Computed values

r²SCAN run on added hydrogen atom in amorphous Ta50Si20N30, in one cell, at the most stable site, with nearby atoms Ta 1.85, Ta 1.85, N 2.41 Å away (remark: a learned potential made the glass) finished: frequency of the lowest of three localized H vibrations with the host held fixed = 621 cm^-1, H local vibrational mode (LVM) frequency (middle of three, fixed host) = 1303 cm^-1, vibration frequency of the stiffest of the three hydrogen modes in a static host = 1731 cm^-1
rev-vdW-DF2 run on interstitial H in the subsurface of Si-terminated ZrSi2(021), c < a < b, 1.6 H nm⁻², lowest-energy site between 2.58 and 5.16 Å below the surface finished: frequency ν of the softest of the three localized H modes with the host held fixed = 635 cm^-1, median of the three hydrogen vibration frequencies in the rigid-lattice approximation = 1152 cm^-1, highest of three vibrational eigenfrequencies with only the H atom free to move = 1229 cm^-1